Simulation summary

PBEsol gives YAgSSe (space group Cmm2) (+1.5% uniaxial strain along [010]) a volume of 22.3 Å³ per atom.
HSE06 gives CsRb2MgCl5 (space group Immm) a calculated band gap of 6.02 eV.
r2SCAN predicts that Mo2WRu3Ni6 (space group C2/m) (-3.6% biaxial strain in the (001) plane) (remark: without LO-TO splitting) has a top optical phonon of 305 cm⁻¹.
WC predicts that Mo2SiGe (space group Cmmm) (on the lattice of Ti2SiGe) has a density of states within about 0.2 eV of the Fermi level of 0.955 states/eV per atom and a mean Fermi velocity of 4.309 10⁵ m/s.